We ran a study of an altermagnet's splitting in HSE06 (with r2SCAN's k-mesh correction) on tetragonal FeCuCl4 in P-42c, No. 112 and found that its average altermagnetic splitting ⟨ΔE⟩ from HSE06 is 0.045 eV.
We ran a test of r2SCAN+U's magnetic order (no splitting calculated) on orthorhombic MnDyO3 in Pnma, No. 62 and found that its average altermagnetic splitting ⟨ΔE⟩ from HSE06 is 0.000 eV.
When monoclinic MnSeO3 in Cc, No. 9 is calculated with a test of r2SCAN+U's magnetic order (no splitting calculated), the average altermagnetic splitting ⟨ΔE⟩ from HSE06 is 0.000 eV.
When Ca2Fe2O5 in Pmc21 is calculated with a study of an altermagnet's splitting in HSE06 (with r2SCAN+U+rVV10's k-mesh correction), the average altermagnetic splitting ⟨ΔE⟩ from HSE06 is 0.033 eV.
We ran a test of r2SCAN+rVV10's magnetic order (no splitting calculated) on monoclinic Nb2MnS4 in C2, No. 5 and found that its average altermagnetic splitting ⟨ΔE⟩ from HSE06 is 0.000 eV.
When MnO(OH) in P21 is calculated with a test of r2SCAN+U's magnetic order (no splitting calculated), the average altermagnetic splitting ⟨ΔE⟩ from HSE06 is 0.000 eV.
We ran a study of an altermagnet's splitting in HSE06 (with r2SCAN+U+rVV10's k-mesh correction) on orthorhombic FeBrCl in Pmn21, No. 31 (remark: from a coarse k-mesh) and found that its average altermagnetic splitting ⟨ΔE⟩ from HSE06 is 0.061 eV.
When orthorhombic CoAcO3 in Imma, No. 74 is calculated with a test of r2SCAN+U's magnetic order (no splitting calculated), the average altermagnetic splitting ⟨ΔE⟩ from HSE06 is 0.000 eV.
We ran a test of r2SCAN+rVV10's magnetic order (no splitting calculated) on tetragonal MnCsAs in P4/nmm, No. 129 and found that its average altermagnetic splitting ⟨ΔE⟩ from HSE06 is 0.000 eV.
We ran a study of an altermagnet's splitting in HSE06 (with r2SCAN+U's k-mesh correction) on Mn2CrBrCl5 in Pmn21 and found that its average altermagnetic splitting ⟨ΔE⟩ from HSE06 is 0.122 eV.
We ran a test of r2SCAN+rVV10's magnetic order (no splitting calculated) on tetragonal TcVI6 in P42/m, No. 84 and found that its average altermagnetic splitting ⟨ΔE⟩ from HSE06 is 0.000 eV.
When monoclinic MnLiO2 in P21/c, No. 14 is calculated with a test of r2SCAN's magnetic order (no splitting calculated), the average altermagnetic splitting ⟨ΔE⟩ from HSE06 is 0.000 eV.
We ran a study of an altermagnet's splitting in HSE06 (with r2SCAN+U's k-mesh correction) on monoclinic MnNi2Cu2F10 in P21/c, No. 14 (remark: from a coarse k-mesh) and found that its average altermagnetic splitting ⟨ΔE⟩ from HSE06 is 0.087 eV.
We ran a study of an altermagnet's splitting in HSE06 (with r2SCAN+rVV10's k-mesh correction) on Fe3VS4 in Cc (remark: from a coarse k-mesh) and found that its average altermagnetic splitting ⟨ΔE⟩ from HSE06 is 0.047 eV.
When orthorhombic V2NaF7 in Imma, No. 74 is calculated with a test of r2SCAN+U+rVV10's magnetic order (no splitting calculated), the average altermagnetic splitting ⟨ΔE⟩ from HSE06 is 0.000 eV.
When tetragonal TaMnRb2S4 in P4222, No. 93 is calculated with a test of r2SCAN+rVV10's magnetic order (no splitting calculated), the average altermagnetic splitting ⟨ΔE⟩ from HSE06 is 0.000 eV.